DFT results

| Crystal | Symmetry | Case | Functional | Result |
|---|---|---|---|---|
| Pd5Cu | P4/mmm | - | EAM (force field) | C44 72.86 GPa; Poisson's ratio νH in the Hill approximation 0.377; longitudinal sound velocity vl (polycrystalline) 4.609 km/s; transverse acoustic velocity vT in polycrystalline form 2.050 km/s; Debye characteristic temperature from elastic data 283.5 K |
| CdNaAsO₄ | No. 82 | lattice fixed to that of NaZnAsO₄ | PBEsol | C44 18.59 GPa |